First-principles data

## FeCo7 (space group Fm-3m, No. 225), neutral V_Fe, supercell of 32 atoms
r2SCAN results
mean outward shift of the defect site's first shell of neighbours: -0.054 Å
largest shift of a host atom: 0.054 Å

## La2Pd3Zn4Al (space group P-4m2, No. 115), neutral La_Pd (8-fold site), supercell of 30 atoms
r2SCAN results
mean outward shift of the defect site's first shell of neighbours: 0.203 Å
largest shift of a host atom: 0.275 Å